DFT results

Formula, Symmetry, System, Functional, Remark, Result
BaSrTe2, R3m, "(11-20) facet, 9.4-Å-thick slab", HSE06, -, avg. NN distance rNN 3.243 Å; distance between the top and bottom atomic planes of the slab 7.223 Å; minimum distance between any two atoms 3.167 Å
MnPd8, I4/mmm, "(100) facet, 8.2-Å-thick slab", PBEsol+DMFT, -, long-time d-shell moment in the paramagnet (maximum over sites) 4.183 μ_B; largest instantaneous d-shell moment m_inst 4.252 μ_B
HfZr2N3, P21/m, -, HSE06, -, E_form -1.8 eV per atom
La2NiAgZn, P21/m, -, r²SCAN+rVV10, -, cell volume per atom 23 Å^3/atom
Ti2WMoC4, C2/m, -, PBEsol, -, E_form -0.5 eV per atom
NbPt2, I4/mmm, "(110) facet, 7.2-Å-thick slab", r²SCAN, -, vacuum work function 4.8 eV
LiZnCl3, -, "V(Cl)⁰ (4-fold site) in a sheet, supercell of 40 atoms", HISS, doubtful, EA 3.4 eV
Cs3Te2Se2, P-1, "(110) facet, 13.1-Å-thick slab", PBEsol, -, avg. NN distance rNN 2.977 Å; distance between the top and bottom atomic planes of the slab 10.88 Å; minimum distance between any two atoms 2.389 Å